DFT results

At the an optimally tuned hybrid with spin-orbit coupling level, bismuth cadmium iodide (BiCd2I7) (C2) shows a computed band gap of 3.27 eV. At the DFT-HSE06 level, Y2Se2S (Pmmm) shows a net magnetic moment of 0.00 μB/atom. At the DFT-HSE06 level, RaVN2F4 (I-4m2) shows a formation energy of -2.55 eV/atom. According to DFT-r2SCAN, protactinium cobalt boride (PaCo3B2) (P6/mmm) has a density of 11.02 g/cm³, a cohesive energy of 5.92 eV/atom and a states at Fermi level of 0.402 per eV per atom. At the r²SCAN+rVV10 level, bismuth indium oxide (BiInO3) (R-3) shows a computed least direct gap of 2.87 eV. According to r²SCAN+rVV10, Sr4SiI4 (C2/m) has a volume of 40.8 Å³/atom. At the r²SCAN+rVV10 level, Rb2AsS3 (C2/m) shows a volume of 33.4 Å³/atom. At the r²SCAN+rVV10 level, K2Na2Zn2PbGe (Pmmn) shows a formation energy of -0.16 eV/atom.